DFT results

VWO4 (I41md) was studied in r2SCAN+U shifted to the HSE06 gap, where its refractive index at long wavelengths equals 2.68, its electronic permittivity equals 7.17, its refractive index at 589 nm equals 2.28, its birefringence at long wavelengths equals 0.149, its birefringence at 589 nm equals 0.405 and its onset of direct absorption at 1 per μm equals 1.01 eV.
Ca2GeAs2 (P21/c) was studied in r2SCAN shifted to the HSE06 gap, where its refractive index at long wavelengths equals 3.50, its electronic permittivity equals 12.3, its refractive index at 589 nm equals 3.61, its birefringence at long wavelengths equals 0.266, its birefringence at 589 nm equals 1.430 and its onset of direct absorption at 1 per μm equals 1.19 eV.